{"formula": "rhombohedral cadmium mercury zinc sulfide CdHg2Zn2S5", "sg": "R3m, No. 160", "case": "indium at the cadmium position (InCd), 1-in-4 replacement", "xc": "MS-PBEl", "remark": "doubtful: it includes the strain energy of another functional's geometry", "substitution energy [eV]": 0.70}
{"formula": "monoclinic yttrium zinc selenide Y6ZnSe5", "sg": "C2/m, No. 12", "case": "neutral interstitial zinc (Zn_i), 36 atoms/cell", "xc": "r²SCAN+SOC", "density of electronic states g(E) within roughly 0.4 eV on either side of the Fermi level [states/eV per atom]": 0.368}
{"formula": "orthorhombic lithium scandium titanium oxide LiScTi2O6", "sg": "Pmc21, No. 26", "case": "magnesium at the lithium position (MgLi), 1-in-4 replacement", "xc": "HISS", "calculated maximum bandgap in the neighbourhood of the Fermi energy [eV]": 4.474, "calculated E_LUMO − E_HOMO [eV]": 0.494, "cell spin magnetic moment [μ_B]": 1, "highest spin magnetic moment among all atomic sites [μ_B]": 0.354}
{"formula": "Sr2ZrAlO6", "sg": "Fm-3m", "case": "Sn substituting for Zr, 1 in 4", "xc": "GGA-PBEsol", "density of electronic states g(E) within roughly 0.4 eV on either side of the Fermi level [states/eV per atom]": 0.490}